{"formula": "Li3LaAs2", "sg": "P-3m1", "xc": "HSE06", "computed minimum direct band gap [eV]": 1.38}
{"formula": "KAg2NbS4", "sg": "I-42m", "xc": "HSE06", "computed minimum direct band gap [eV]": 1.10}